HSE06 + SOC predicts that holes in Ba2TiSe2S2 in I4/mmm has a Seebeck coefficient S at T = 900 K and doping concentration 1e+19 cm⁻³ of 6 uV/K.
r²SCAN + SOC predicts that n-type conduction in S1 Zn1 in P3m1 has a Seebeck coefficient S at T = 900 K and doping concentration 1e+18 cm⁻³ of -429 uV/K, a Seebeck coefficient S at T = 900 K and doping concentration 1e+19 cm⁻³ of -236 uV/K and a Seebeck coefficient S at T = 900 K and doping concentration 1e+20 cm⁻³ of -88 uV/K.
r²SCAN + SOC gives positive charge carriers (holes) in Ba1 Ca1 F7 Ga1 in P2/c (remark: The holes are so heavy that they may hop rather than move in bands, which the calculation assumes) a Seebeck coefficient S at T = 900 K and doping concentration 1e+18 cm⁻³ of 835 uV/K, a Seebeck coefficient S at T = 900 K and doping concentration 1e+19 cm⁻³ of 636 uV/K, a Seebeck coefficient S at T = 900 K and doping concentration 1e+20 cm⁻³ of 438 uV/K and a Seebeck coefficient S at T = 900 K and doping concentration 1e+21 cm⁻³ of 245 uV/K.
HSE06 + SOC gives holes in Sr4Ta2O9 in P63/m (remark: The holes are so heavy that they may hop rather than move in bands, which the calculation assumes) a Seebeck coefficient S at T = 900 K and doping concentration 1e+18 cm⁻³ of 840 uV/K, a Seebeck coefficient S at T = 900 K and doping concentration 1e+19 cm⁻³ of 641 uV/K, a Seebeck coefficient S at T = 900 K and doping concentration 1e+20 cm⁻³ of 443 uV/K and a Seebeck coefficient S at T = 900 K and doping concentration 1e+21 cm⁻³ of 245 uV/K.